Relaxed structures from a DFT study of Si on C's site near the interface of SiO2 on the polar faces of 4H-SiC (model 3)

They can include metastable forms and reference structures, such as a clean host or a free molecule. Learned potentials proposed many of the starting structures, and made any amorphous part.

A periodic cell (C181H16O124Si239, charge +1, net moment 1 μB), relaxed in HSE06:
560
Lattice="10.6704 11.089 0 -11.524 11.089 0 -0.2774 0.1456 26.3739" pbc="T T T"
Si -3.413 11.883 0.494
C 4.093 4.507 0.617
C 3.301 7.482 0.573
C -2.563 8.851 0.601
C -5.612 9.725 0.602
C -4.424 14.901 0.634
C 3.705 15.596 0.62
C 2.862 18.586 0.563
C -0.97 3.007 0.739
C -4.774 6.726 0.744
C 0.37 8.15 0.743
C 5.542 9.65 0.666
C -11.479 11.14 0.746
C -0.265 11.132 0.683
C 7.617 11.887 0.678
C 4.622 12.628 0.713
C -6.607 12.654 0.698
C -1.341 14.132 0.734
C 6.711 14.865 0.679
C 0.752 16.33 0.749
C 1.923 2.193 0.769
C 1.161 5.217 0.751
C -1.775 5.927 0.808
C 6.316 6.735 0.761
C 8.544 8.96 0.789
C -8.687 10.42 0.835
C 2.48 10.409 0.799
C 1.582 13.3 0.8
C -2.218 17.06 0.766
C -0.076 19.261 0.791
Si -1.315 1.261 1.281
Si -2.245 4.222 1.337
Si 2.863 5.754 1.274
Si -3.043 7.152 1.335
Si -6.089 7.959 1.252
Si 5.026 7.958 1.299
Si 2.059 8.658 1.341
Si -0.864 9.418 1.269
Si 7.208 10.179 1.345
Si -6.931 10.919 1.3
Si 4.237 10.889 1.276
Si 6.327 13.125 1.319
Si -4.968 13.252 1.31
Si -7.876 13.873 1.262
Si 3.329 13.86 1.279
Si -2.679 15.339 1.297
Si -5.7 16.113 1.29
Si 5.429 16.081 1.306
Si 2.461 16.845 1.27
Si -3.486 18.295 1.346
Si 0.711 3.504 1.354
Si -0.088 6.445 1.368
Si -3.922 9.876 1.395
Si -1.449 12.383 1.386
Si 0.356 14.624 1.372
Si -0.523 17.552 1.365
Si 1.612 19.754 1.367
Si -1.28 20.533 1.404
Si -9.906 11.637 1.629
Si 1.293 11.62 1.615
C 0.75 3.503 3.24
C -2.234 4.23 3.225
C 2.89 5.739 3.18
C -0.086 6.462 3.246
C -3.072 7.202 3.217
C 5.019 7.947 3.193
C -6.074 7.958 3.165
C 2.053 8.671 3.231
C -0.923 9.42 3.184
C -3.912 10.122 3.228
C 7.189 10.158 3.223
C -6.925 10.896 3.198
C 4.191 10.889 3.19
C -1.738 12.371 3.24
C 9.315 12.363 3.203
C -4.796 13.116 3.186
C 6.316 13.114 3.204
C -7.806 13.86 3.179
C 3.319 13.858 3.189
C 0.341 14.598 3.248
C -2.663 15.328 3.191
C -5.662 16.073 3.182
C 5.443 16.076 3.194
C 2.471 16.83 3.177
C -0.516 17.55 3.246
C -3.497 18.302 3.227
C 1.626 19.758 3.253
C -1.333 20.514 3.28
C -9.903 11.634 3.417
C 1.213 11.63 3.401
Si 2.458 4.013 3.839
Si -3.51 5.466 3.841
Si 4.589 6.224 3.828
Si 6.735 8.434 3.841
Si -2.19 10.635 3.849
Si -5.216 11.38 3.82
Si 5.897 11.385 3.841
Si -3.071 13.607 3.817
Si 8.026 13.593 3.845
Si 5.031 14.35 3.831
Si -6.092 14.357 3.828
Si 2.056 15.103 3.842
Si -3.943 16.566 3.828
Si 4.169 17.315 3.823
Si 0.318 1.795 3.913
Si -0.526 4.739 3.866
Si 1.62 6.952 3.864
Si -1.362 7.696 3.853
Si -4.368 8.398 3.863
Si -7.346 9.173 3.855
Si 3.754 9.174 3.853
Si 0.771 9.88 3.905
Si 8.894 10.651 3.871
Si -8.179 12.145 3.893
Si 2.946 12.137 3.891
Si -0.065 12.892 3.94
Si -0.951 15.832 3.859
Si 1.193 18.039 3.869
Si -1.789 18.788 3.876
Si 0.351 20.976 3.945
C 2.469 4.006 5.735
C -3.508 5.476 5.732
C 4.595 6.219 5.721
C -1.368 7.702 5.747
C -4.368 8.42 5.741
C 6.731 8.429 5.733
C -7.346 9.174 5.747
C 3.747 9.176 5.745
C -2.214 10.642 5.738
C -5.206 11.379 5.714
C 5.889 11.383 5.733
C -3.075 13.6 5.713
C 8.023 13.6 5.738
C -6.074 14.347 5.717
C 5.031 14.349 5.723
C 2.051 15.096 5.737
C -0.943 15.829 5.748
C -3.938 16.563 5.721
C 4.172 17.313 5.719
C 0.33 1.79 5.788
C -0.517 4.745 5.754
C 1.62 6.957 5.753
C 0.762 9.9 5.786
C 8.88 10.647 5.761
C -8.184 12.137 5.772
C 2.918 12.134 5.77
C -0.081 12.88 5.798
C 1.194 18.043 5.758
C -1.795 18.785 5.763
C 0.345 20.991 5.815
Si -4.789 13.109 6.336
Si -2.652 15.332 6.348
Si -5.65 16.076 6.345
Si 5.45 16.077 6.349
Si 0.765 3.517 6.388
Si -2.223 4.243 6.359
Si 2.896 5.726 6.372
Si -0.086 6.47 6.381
Si -3.075 7.198 6.365
Si -6.076 7.937 6.373
Si 5.023 7.939 6.364
Si 2.048 8.673 6.399
Si -0.943 9.414 6.402
Si -3.928 10.146 6.359
Si 7.169 10.148 6.367
Si -6.912 10.894 6.374
Si 4.187 10.893 6.38
Si -9.904 11.643 6.406
Si 1.201 11.636 6.402
Si -1.797 12.372 6.37
Si 9.297 12.372 6.386
Si 6.31 13.11 6.351
Si -7.776 13.866 6.37
Si 3.33 13.865 6.371
Si 0.346 14.611 6.39
Si 2.473 16.817 6.375
Si -0.513 17.556 6.385
Si -3.507 18.29 6.36
Si 1.624 19.76 6.408
Si -1.37 20.504 6.41
C -2.217 4.25 8.236
C -5.225 4.988 8.232
C -3.072 7.205 8.245
C -3.929 10.14 8.244
C -1.798 12.368 8.243
C -4.793 13.106 8.216
C 6.304 13.107 8.23
C -7.782 13.864 8.245
C 3.318 13.862 8.248
C -2.644 15.335 8.226
C -5.654 16.075 8.226
C -3.502 18.292 8.24
C -1.372 1.28 8.257
C 0.769 3.516 8.272
C 2.89 5.728 8.259
C -0.082 6.48 8.27
C -6.078 7.935 8.256
C 5.018 7.935 8.25
C -9.051 8.676 8.294
C 2.042 8.679 8.287
C -0.943 9.421 8.291
C 7.167 10.14 8.252
C -6.922 10.892 8.254
C 4.174 10.891 8.259
C -9.909 11.645 8.295
C 1.19 11.64 8.291
C 0.346 14.606 8.271
C 2.467 16.817 8.261
C -0.506 17.565 8.271
C -1.369 20.509 8.297
Si -3.933 3.754 8.834
Si -4.36 14.841 8.823
Si -0.099 0.058 8.929
Si 2.049 2.285 8.917
Si -0.943 3.004 8.874
Si 4.159 4.491 8.882
Si 1.188 5.243 8.908
Si -1.788 5.981 8.879
Si -4.778 6.714 8.865
Si 6.316 6.713 8.859
Si 3.315 7.441 8.915
Si 0.338 8.199 8.942
Si -2.644 8.917 8.916
Si -5.641 9.659 8.881
Si 5.456 9.657 8.881
Si -8.629 10.404 8.912
Si 2.47 10.402 8.914
Si -0.525 11.147 8.924
Si -3.506 11.871 8.853
Si 7.591 11.87 8.86
Si -6.512 12.627 8.863
Si 4.587 12.624 8.87
Si 1.625 13.371 8.915
Si -1.368 14.092 8.865
Si 3.735 15.58 8.886
Si 0.764 16.331 8.911
Si -2.215 17.068 8.871
Si 2.889 18.53 8.922
Si -0.088 19.286 8.942
Si -3.072 20.004 8.915
C -0.944 2.994 10.749
C -3.93 3.756 10.695
C -4.772 6.718 10.74
C -3.514 11.858 10.723
C 7.582 11.858 10.729
C -6.524 12.626 10.744
C -1.368 14.081 10.741
C -4.357 14.843 10.683
C -5.2 17.804 10.732
C -0.109 0.067 10.835
C 4.149 4.491 10.772
C 1.181 5.248 10.805
C -1.772 5.987 10.761
C 3.304 7.436 10.823
C -2.636 8.909 10.829
C 5.45 9.649 10.764
C -5.646 9.652 10.765
C -8.635 10.41 10.804
C 2.464 10.407 10.806
C -0.535 11.157 10.832
C 4.574 12.623 10.75
C -9.473 13.383 10.821
C 1.626 13.379 10.819
C 3.724 15.581 10.776
C 0.757 16.334 10.806
C -2.198 17.073 10.752
C 2.878 18.525 10.828
C -3.063 19.994 10.824
C 0.342 8.216 10.862
C -0.084 19.3 10.859
Si -2.211 4.25 11.305
Si -5.218 4.989 11.302
Si -4.796 13.111 11.27
Si 6.301 13.11 11.278
Si -2.638 15.337 11.292
Si -5.644 16.075 11.291
Si 0.743 3.522 11.406
Si -3.068 7.162 11.434
Si -6.068 7.92 11.387
Si 5.029 7.917 11.383
Si -3.936 10.143 11.387
Si 7.16 10.138 11.383
Si -6.919 10.897 11.385
Si 4.181 10.891 11.389
Si -9.913 11.654 11.431
Si 1.187 11.65 11.43
Si -1.852 12.384 11.419
Si 9.244 12.383 11.423
Si 0.318 14.607 11.402
Si -3.494 18.247 11.423
Si 2.877 5.707 11.468
Si -0.081 6.484 11.461
Si -9.043 8.701 11.486
Si 2.057 8.7 11.489
Si -0.944 9.445 11.515
Si -7.758 13.871 11.463
Si 3.341 13.87 11.463
Si 2.452 16.796 11.474
Si -0.508 17.568 11.458
Si -1.372 20.528 11.507
C -2.186 4.263 13.126
C -5.239 4.996 13.116
C -4.803 13.09 13.077
C 6.293 13.089 13.086
C -2.613 15.349 13.11
C -5.663 16.08 13.102
C 0.71 3.532 13.283
C -6.067 7.886 13.26
C 5.034 7.879 13.255
C -3.954 10.119 13.266
C 7.145 10.112 13.257
C -6.903 10.894 13.267
C 4.201 10.885 13.273
C -9.918 11.69 13.31
C 1.187 11.685 13.31
C -1.909 12.401 13.344
C 9.185 12.397 13.347
C 0.287 14.615 13.28
C -3.491 18.197 13.343
C 2.868 5.684 13.425
C -0.058 6.5 13.379
C -3.067 7.115 13.358
C -9.015 8.733 13.417
C 2.089 8.73 13.422
C -7.725 13.878 13.443
C 3.375 13.877 13.438
C 2.44 16.775 13.434
C -0.486 17.58 13.377
C -0.943 9.475 13.48
C -1.37 20.555 13.463
Si 0.239 1.81 13.83
Si -2.812 2.663 13.849
Si -4.355 8.358 13.839
Si 6.748 8.35 13.827
Si -5.198 11.435 13.773
Si 5.907 11.427 13.776
Si -0.181 12.892 13.828
Si -3.238 13.753 13.838
Si -0.583 4.775 13.888
Si -3.558 5.271 13.87
Si 4.637 6.135 13.854
Si -7.241 9.172 13.947
Si -8.165 12.119 13.912
Si 2.942 12.118 13.906
Si -5.869 14.396 13.871
Si 5.227 14.397 13.876
Si -1.011 15.851 13.878
Si -3.983 16.358 13.857
Si 4.208 17.232 13.868
Si 2.391 3.925 14.029
Si 1.656 7.006 14.033
Si -1.38 7.695 14.009
Si 3.867 9.161 13.959
Si -10.297 10.004 14.049
Si -2.322 10.682 14.01
Si 8.78 10.667 13.994
Si 1.968 15.01 14.027
Si 1.222 18.098 14.031
Si -1.808 18.777 14
Si 0.813 10.002 14.059
C -3.933 3.738 15.092
C -4.355 14.826 15.081
O 0.081 1.899 15.44
O 6.725 8.23 15.449
O -5.078 11.679 15.388
O 6.043 11.652 15.391
O -0.322 12.961 15.439
O -0.897 4.858 15.519
O 4.85 5.896 15.463
H -1.4 7.665 15.491
O -4.396 8.254 15.463
O -8.117 11.924 15.534
O 3.006 11.935 15.527
O -1.338 15.894 15.507
O 4.423 17.015 15.483
H -1.832 18.747 15.482
O 4.249 9.121 15.588
O -6.873 9.16 15.575
O -2.655 10.739 15.647
O 8.465 10.682 15.629
O 2.047 3.656 15.66
O 1.78 7.209 15.669
O -10.122 10.266 15.692
O 1.023 10.253 15.701
O 1.634 14.729 15.656
O 1.33 18.319 15.667
H -3.932 3.731 16.177
H -4.352 14.82 16.165
Si 1.003 2.68 16.504
Si 5.572 8.709 16.478
Si -5.56 8.751 16.472
Si -4.012 11.129 16.472
Si 7.119 11.091 16.46
Si 0.605 13.739 16.5
Si -9.168 11.272 16.576
Si 1.981 11.263 16.579
Si -0.591 4.914 17.107
Si 4.71 6.002 17.06
Si -1.025 15.945 17.091
Si 4.248 17.152 17.077
Si 1.865 6.777 17.228
Si 1.394 17.861 17.218
O 6.311 9.921 17.261
O -4.819 9.953 17.263
O 1.292 12.543 17.318
O -9.834 12.565 17.315
O 0.002 3.461 17.503
O 0.582 5.904 17.495
O 3.174 5.888 17.487
O 5.252 7.479 17.478
O -5.928 7.554 17.487
O 7.493 12.247 17.509
O -0.394 14.515 17.502
O 0.11 16.984 17.454
O 2.709 16.981 17.471
O -3.713 12.266 17.57
O -8.474 10.521 17.811
O 2.725 10.545 17.805
O -6.064 15.865 17.792
O 5.034 16.008 17.875
O -1.77 5.512 18.052
O -2.21 16.476 18.06
O 1.828 7.864 18.426
O 1.338 18.918 18.443
Si 7.148 12.765 18.978
O 6.536 14.255 18.964
Si -4.073 12.658 19.078
O -4.564 14.2 19.148
Si -5.881 15.146 19.23
Si 5.278 15.219 19.259
O -0.593 7.674 19.424
Si -8.653 10.511 19.416
Si 2.559 10.566 19.413
O -1.074 18.644 19.449
Si -1.507 6.321 19.46
Si -1.967 17.277 19.473
Si 0.902 8.25 19.712
O -5.257 11.753 19.747
O 6.09 11.778 19.719
O -7.153 14.24 19.672
O 4.005 14.331 19.723
Si 0.402 19.266 19.731
O -10.068 9.797 19.826
O 1.137 9.861 19.811
O 8.519 12.797 19.841
O -7.413 9.582 19.917
O 3.799 9.66 19.938
O -3.438 17.727 19.933
O -2.958 6.776 19.984
O 2.608 12.064 20.042
O -2.808 12.339 20.007
O -8.603 12.01 20.057
O -5.655 16.319 20.315
O -5.031 5.196 20.424
O -5.32 7.837 20.422
O 5.836 7.902 20.435
O -0.786 5.251 20.45
O -1.253 16.22 20.485
Si -4.837 17.652 20.716
Si -4.336 6.609 20.797
Si -7.854 13.263 20.769
Si 3.37 13.284 20.795
Si -6.449 8.846 20.978
Si 4.755 8.952 21.023
O 1.346 7.681 21.178
O 0.848 18.703 21.197
Si -5.537 11.596 21.325
Si 5.818 11.698 21.324
Si 8.555 12.879 21.448
Si -2.458 12.4 21.591
O -1.828 13.879 21.648
O -5.685 10.06 21.74
O -6.725 12.586 21.735
O 4.547 12.619 21.691
O -8.785 14.15 21.742
O 5.563 10.159 21.761
O -1.464 11.068 21.781
O 2.396 14.094 21.8
O -1.824 3.298 21.922
Si -0.876 4.604 21.923
Si -1.265 15.361 21.853
O -7.348 8.019 22.007
O 3.819 8.103 22.022
O 9.674 11.884 22.047
O 7.127 12.346 22.025
O 2.712 5.7 22.09
O 2.269 16.737 22.086
O -4.193 12.143 22.182
Si 2.456 7.289 22.288
O -4.502 17.512 22.291
Si 1.963 18.309 22.299
O -3.993 6.616 22.388
O 0.563 4.22 22.523
Si 2.169 4.279 22.639
O 0.177 15.254 22.558
Si 1.786 15.31 22.665
O -1.542 5.705 22.891
O -2.261 16.112 22.866
O 8.834 9.674 23.245
Si -1.364 11.014 23.401
Si 9.535 11.116 23.45
Si -3.429 17.053 23.388
Si -2.932 6.191 23.526
O -2.428 12.279 23.506
O 2.056 7.612 23.866
O 1.593 18.649 23.878
O 0.058 11.436 24.009
Si -4.112 12.162 24.006
O -11.181 11.092 24.101
O -2.749 18.351 24.055
O 2.594 4.211 24.218
O -1.883 9.728 24.187
O -5.566 11.318 24.239
O 2.243 15.281 24.235
O -4.289 13.701 24.424
Si -3.348 19.803 24.368
O -3.497 5.037 24.483
O -2.554 7.375 24.549
O 6.569 8.643 24.53
O 8.63 11.895 24.524
O -4.468 9.021 24.629
O -7.073 9.058 24.624
O 4.799 15.103 24.646
O -4.159 16.309 24.601
O 4.093 6.34 24.749
O 4.061 9.051 24.672
O 5.984 11.124 24.68
O 6.809 13.566 24.672
O -6.413 15.003 24.651
O 3.679 17.456 24.756
Si -7.888 7.707 25.023
Si 3.228 7.699 25.036
Si 3.833 4.774 25.115
Si -2.931 8.849 25.083
Si -5.764 9.894 25.063
Si 3.476 15.879 25.118
Si 5.461 9.665 25.185
Si 7.185 12.107 25.201
Si -4.883 14.997 25.154
Si 6.311 14.983 25.195
O -3.471 11.466 25.387
Si 0.544 11.609 25.531
Si -10.685 11.503 25.569
O 1.365 1.985 25.741
O -9.333 10.574 25.799
O 1.841 10.62 25.755
O 1.045 13.16 25.763
O -2.842 20.379 25.785
H -1.21 3.181 26.017
H 0.829 5.35 26.028
H -5.025 6.854 26.023
H 6.066 6.87 26.041
H 0.124 8.252 26.019
H -6.861 12.784 25.976
H 4.344 12.774 25.989
H -1.558 14.25 26.013
H 0.419 16.447 26.027
H -2.465 17.24 26.049
H -2.026 6.08 26.094
H -0.356 19.421 26.069
